First-principles data

amorphous Ga-Zn-O with Ga:Zn = 2:1, Ga atom (bonded to 3 O and 1 H; to 4 O without the defect; 1.60 Å from the defect) at an O vacancy holding one H (charge +1; as H on metal; the missing O was bonded to 3 Ga; nearest metals Ga at 1.6 Å, Ga at 2.2 Å, Ga at 2.7 Å, Zn at 3.2 Å and Ga at 3.5 Å) by r²SCAN (remark: not checked against measurements; a learned potential made the glass; without the cell's charged background, about 0.2 eV higher per unit of positive charge; with the core hole its sign may differ) -> Ga 1s BE shift (initial state only) vs. mean Ga BE of the defect-free film 0.54 eV, change in the atom's initial-state Ga 1s binding energy on introducing the defect 0.27 eV
amorphous In-Ga-O with In:Ga = 1:5, Ga atom (bonded to 4 O; 3.62 Å from the defect) at an O vacancy holding one H (charge +1; as H on metal; the missing O was bonded to 4 Ga; nearest metals Ga at 1.9 Å, Ga at 2.2 Å, Ga at 2.3 Å, Ga at 2.5 Å and Ga at 3.3 Å) by r²SCAN (remark: not checked against measurements; a learned potential made the glass; without the cell's charged background, about 0.2 eV higher per unit of positive charge; with the core hole its sign may differ) -> Ga 1s BE shift (initial state only) vs. mean Ga BE of the defect-free film 0.07 eV, change in the atom's initial-state Ga 1s binding energy on introducing the defect -0.10 eV
amorphous Ga-Zn-O with Ga:Zn = 5:1, Ga atom (with a share of the trapped electrons; neighbours O at 1.85, 1.91 and 1.97 Å; nearest metal Zn at 2.51 Å; 4.21 Å from the defect) at interstitial H (charge -1; as a hydroxyl; nearest metals Ga at 2.4 Å, Ga at 2.6 Å, Zn at 2.6 Å, Ga at 2.7 Å and Zn at 2.9 Å) by r²SCAN (remark: not checked against measurements; a learned potential made the glass; metals trap two of the electrons; includes a lasting rearrangement of the glass; without the cell's charged background, about 0.2 eV higher per unit of positive charge; with the core hole its sign may differ) -> Ga 1s BE shift (initial state only) vs. mean Ga BE of the defect-free film 0.19 eV, change in the atom's initial-state Ga 1s binding energy on introducing the defect 0.20 eV
amorphous multicomponent oxide with In, Ga and Zn cations in a mole ratio of 1:4:1, Ga atom (bonded to 6 O; 3.85 Å from the defect) at an O vacancy holding two H (charge 0; as two H on metals; the missing O was bonded to 1 In, 1 Ga and 1 Zn; nearest metals Ga at 1.7 Å, Zn at 2.1 Å, In at 2.3 Å, Ga at 3.3 Å and Ga at 3.7 Å) by r²SCAN (remark: not checked against measurements; a learned potential made the glass; with the core hole its sign may differ) -> Ga 1s BE shift (initial state only) vs. mean Ga BE of the defect-free film -0.03 eV, change in the atom's initial-state Ga 1s binding energy on introducing the defect 0.02 eV
amorphous multicomponent oxide with In, Ga and Zn cations in a mole ratio of 2:3:1, Ga atom (bonded to 4 O; 3.13 Å from the defect) at interstitial H (charge -1; as a hydroxyl; nearest metals Zn at 2.3 Å, Ga at 2.5 Å, In at 2.7 Å, In at 3.0 Å and Ga at 3.1 Å) by r²SCAN (remark: not checked against measurements; a learned potential made the glass; it may ionize in a larger cell; metals trap two of the electrons, and in HSE06 such forms are almost never as stable as charge +1; includes a lasting rearrangement of the glass; without the cell's charged background, about 0.2 eV higher per unit of positive charge; with the core hole its sign may differ) -> Ga 1s BE shift (initial state only) vs. mean Ga BE of the defect-free film -0.04 eV, change in the atom's initial-state Ga 1s binding energy on introducing the defect 0.03 eV
amorphous In-Ga oxide (In:Ga = 1:1), Ga atom (neighbours O at 1.81, 1.86 and 1.91 Å; H at 1.54 Å; nearest metal Ga at 2.95 Å; 1.54 Å from the defect) at an O vacancy with one H 3.2 Å away (charge -1; as H on metal; the missing O was bonded to 1 In and 2 Ga; the metals nearest to the vacant site are In at 1.7 Å, Ga at 1.7 Å, Ga at 2.2 Å, Ga at 2.6 Å and Ga at 3.5 Å) by r²SCAN (remark: not checked against measurements; a learned potential made the glass; metals trap two of the electrons, and in HSE06 such forms are almost never as stable as charge +1; includes a lasting rearrangement of the glass; without the cell's charged background, about 0.2 eV higher per unit of positive charge; with the core hole its sign may differ) -> Ga 1s BE shift (initial state only) vs. mean Ga BE of the defect-free film -0.19 eV, change in the atom's initial-state Ga 1s binding energy on introducing the defect 0.08 eV
amorphous Ga-Zn-O with Ga:Zn = 1:1, Ga atom (bonded to 4 O; 3.90 Å from the defect) at interstitial H (charge -1; as H on metal; nearest metals Zn at 1.6 Å, Ga at 1.8 Å, Zn at 2.4 Å, Ga at 3.0 Å and Zn at 3.1 Å) by r²SCAN (remark: not checked against measurements; a learned potential made the glass; usually not the lowest form at this charge; without the cell's charged background, about 0.2 eV higher per unit of positive charge; with the core hole its sign may differ) -> Ga 1s BE shift (initial state only) vs. mean Ga BE of the defect-free film 0.01 eV, change in the atom's initial-state Ga 1s binding energy on introducing the defect -0.10 eV
amorphous In-Ga oxide (In:Ga = 1:2), Ga atom (neighbours O at 1.83, 1.87, 1.89 and 2.24 Å; H at 1.72 Å; nearest metal Ga at 2.85 Å; 1.72 Å from the defect) at an O vacancy holding one H (charge -1; as H on metal; the missing O was bonded to 1 In and 3 Ga; nearest metals Ga at 1.7 Å, Ga at 1.9 Å, Ga at 2.2 Å, In at 2.5 Å and Ga at 3.4 Å) by r²SCAN (remark: not checked against measurements; a learned potential made the glass; it may ionize in a larger cell; metals trap two of the electrons, and in HSE06 such forms are almost never as stable as charge +1; without the cell's charged background, about 0.2 eV higher per unit of positive charge; with the core hole its sign may differ) -> Ga 1s BE shift (initial state only) vs. mean Ga BE of the defect-free film 0.24 eV, change in the atom's initial-state Ga 1s binding energy on introducing the defect 0.47 eV
Ga2O3 in the amorphous state, Ga atom (bonded to 4 O; 3.00 Å from the defect) at an O vacancy holding one H (charge -1; as H on metal; the missing O was bonded to 3 Ga; nearest metals Ga at 1.9 Å, Ga at 1.9 Å, Ga at 2.0 Å, Ga at 2.6 Å and Ga at 3.2 Å) by r²SCAN (remark: not checked against measurements; a learned potential made the glass; metals trap two of the electrons; without the cell's charged background, about 0.2 eV higher per unit of positive charge; with the core hole its sign may differ) -> Ga 1s BE shift (initial state only) vs. mean Ga BE of the defect-free film 0.33 eV, change in the atom's initial-state Ga 1s binding energy on introducing the defect -0.03 eV